DFT results

LAK on r²SCAN geometries run on low-density a-InGaZnO4 model with ρ = 5.53 g·cm⁻³, O atom (bonded to 1 In and 2 Zn; 3.51 Å from the defect) at interstitial H (charge -1; as a hydroxyl; nearest metals Zn at 2.5 Å, Zn at 2.5 Å, Zn at 2.7 Å, Zn at 3.2 Å and Zn at 3.6 Å) (remark: such values missed their lab check; a learned potential made the glass; it may ionize in a larger cell; metals trap two of the electrons, and in HSE06 such forms are almost never as stable as charge +1; includes a lasting rearrangement of the glass) finished: ¹⁷O quadrupolar coupling constant C_Q = 4.11 MHz
rev-vdW-DF2 run on low-cristobalite SiO2(101) (single-silanol coverage: 4.9 nm⁻²), band of the Mo-C stretch of C bonded to Mo and O (the lower in wavenumber of 2 such; one mode per cell) at the reacting site after the step Mo(CO)6 → Mo(CO)5* + CO, 1.6 nm² cell (remark: not checked against measurements; the product may have lower forms) finished: absolute IR intensity A per cell (E-field perpendicular to the surface) = 0.3 km/mol